4H-SiC in P63mc, interstitial Zn, 4H polytype, charge +2, no free-carrier scattering, averaged over directions | r2SCAN + T-matrix and Boltzmann transport (remark: this method missed its lab check on dopants that give free carriers; the defect's scattering is probably a little low) | lattice thermal conductivity at room temperature for a defect concentration of 1 × 10¹⁷ cm⁻³ 426 W/mK | lattice thermal conductivity (LTC) with 1 × 10^18 defects/cm^3 at room temperature 408 W/mK | lattice thermal conductivity (LTC) with 1 × 10^19 defects/cm^3 at room temperature 324 W/mK | lattice thermal conductivity (LTC) with 1 × 10^20 defects/cm^3 at room temperature 173 W/mK